DFT results

Formula	Space group	System	Method	Remark	Result	measured
Zr4SiC5	R3m	-	rev-vdW-DF2	-	DOS near EF (about ±0.2 eV) 0.558 states/eV per atom	-
Ti3Ru	Fm-3m	under 10 GPa	GGA-PBEsol	-	DOS near EF (about ±0.2 eV) 1.642 states/eV per atom; Fermi-surface average of vF 3.334 10⁵ m/s; largest on-site spin moment 0.000 μB	-
La6CoSn2	P-62m	biaxial ε∥ = +1.5%, (0001) plane	r²SCAN	-	DOS near EF (about ±0.2 eV) 1.275 states/eV per atom; strain energy Es 3.315 meV atom⁻¹; average of the two in-plane principal stresses (tension taken as positive) 1.120 GPa	-
iron digermanide (FeGe2)	C2/m	-	HSEsol	-	DOS near EF (about ±0.2 eV) 0.244 states/eV per atom; spin polarization near the Fermi level -8.22 %; largest on-site spin moment 1.759 μB	FeGe2 (I4/mcm): ordered moment = 1 μB (for Fe, 4.2 K, approximate)
TiRh7	Fm-3m	biaxial ε∥ = -1%, (110) plane	HSE	doubtful: the k-mesh, or the interpolation on it, may be too coarse	DOS near EF (about ±0.2 eV) 0.804 states/eV per atom	-
NbW6Al	P4/mmm	-	r²SCAN	-	DOS near EF (about ±0.2 eV) 0.708 states/eV per atom	-
Fe6Ga2N	P4/mmm	biaxial ε∥ = +0.8%, (001) plane	GGA-PBEsol	-	DOS near EF (about ±0.2 eV) 0.785 states/eV per atom; spin polarization near the Fermi level -37.67 %; largest on-site spin moment 2.231 μB; strain energy Es 1.136 meV atom⁻¹; average of the two in-plane principal stresses (tension taken as positive) 1.861 GPa	-
HfTi3Si2Ge2	Pm	+1% uniaxial strain along [001]	GGA-PBEsol	-	DOS near EF (about ±0.2 eV) 0.308 states/eV per atom; strain energy Es 0.747 meV atom⁻¹; uniaxial stress (+ tensile, − compressive) 1.528 GPa	-
Au2AgIn	I4/mmm	-	rSCAN	-	DOS near EF (about ±0.2 eV) 0.274 states/eV per atom; Fermi-surface average of vF 13.88 10⁵ m/s	-
CrCoF6	R-3	-	vdW-DF-cx	-	DOS near EF (about ±0.2 eV) 0.759 states/eV per atom; spin polarization near the Fermi level -100 %; largest on-site spin moment 2.880 μB	-
Sc2YS	R-3m	-	HSE	-	DOS near EF (about ±0.2 eV) 0.843 states/eV per atom; Fermi-surface average of vF 2.441 10⁵ m/s; Voigt–Reuss–Hill shear modulus 30.42 GPa; Hill-averaged Young's modulus 78.61 GPa; C11 116.5 GPa; C12 31.22 GPa	-
Pt7Al	Fm-3m	uniaxial strain ∥ [111]: +3%, transverse dimensions constant	SCAN+rVV10	doubtful: the average over energy may be far from the value at the Fermi level itself, and can even change the other way	DOS near EF (about ±0.2 eV) 1.032 states/eV per atom	-
CuCdAlO3	Cm	-	r²SCAN	-	DOS near EF (about ±0.2 eV) 0.286 states/eV per atom	-
Li7Cu	Fmmm	-	r²SCAN	-	DOS near EF (about ±0.2 eV) 0.411 states/eV per atom; Voigt–Reuss–Hill shear modulus 5.53 GPa; Hill-averaged Young's modulus 15.10 GPa; isotropic Poisson ratio (VRH) 0.365; longitudinal acoustic velocity (polycrystalline average) 4.434 km/s; polycrystalline shear wave velocity 2.043 km/s	-
WZrSTe3	P3m1	-	GGA-PBEsol	doubtful	DOS near EF (about ±0.2 eV) 0.370 states/eV per atom	-
Ta4HfW5	P4/mmm	-	vdW-DF	-	DOS near EF (about ±0.2 eV) 0.885 states/eV per atom	-
ScRh4In3	Pmmm	-3% uniaxial strain parallel to [010]	r²SCAN	-	DOS near EF (about ±0.2 eV) 0.261 states/eV per atom; strain energy Es 7.048 meV atom⁻¹; uniaxial stress (+ tensile, − compressive) -4.259 GPa	-
Co5Cu	P2/m	biaxial ε∥ = -1.5%, (010) plane	GGA-PBEsol	-	DOS near EF (about ±0.2 eV) 1.041 states/eV per atom; spin polarization near the Fermi level -68.39 %; largest on-site spin moment 1.574 μB; average of the two in-plane principal stresses (tension taken as positive) -6.535 GPa	-
CeCo3B2	P6/mmm	+2% biaxial strain in the (0001) plane	r²SCAN	-	DOS near EF (about ±0.2 eV) 0.588 states/eV per atom; strain energy Es 7.902 meV atom⁻¹; average of the two in-plane principal stresses (tension taken as positive) 5.821 GPa	-
iron palladium (FePd)	R-3m	-	rMS-RPBEl	-	DOS near EF (about ±0.2 eV) 0.895 states/eV per atom; Fermi-surface average of vF 3.953 10⁵ m/s; spin polarization near the Fermi level -67.70 %; largest on-site spin moment 3.071 μB	FePd (CuAu type, P4/mmm): ordered moment = 2.9 μB (for Fe, ordered state)
CrTiSiC3	P3m1	with the lattice vectors of WTiSiC3	PBEsol+SOC	-	DOS near EF (about ±0.2 eV) 0.390 states/eV per atom; largest on-site spin moment 1.898 μB; highest atom-resolved orbital moment mL in absolute value 0.019 μB	-
ordered Hf0.2Ti0.8W	P4/mmm	-	DFT-LDA	-	DOS near EF (about ±0.2 eV) 1.443 states/eV per atom	-
RuPtP	F-43m	-	MGGAC	-	DOS near EF (about ±0.2 eV) 0.323 states/eV per atom; Fermi-surface average of vF 8.859 10⁵ m/s	-
Ba2NiP2	I4/mmm	at 3 GPa	SCAN+rVV10	doubtful: the average over energy may be far from the value at the Fermi level itself, and can even change the other way	DOS near EF (about ±0.2 eV) 0.328 states/eV per atom	-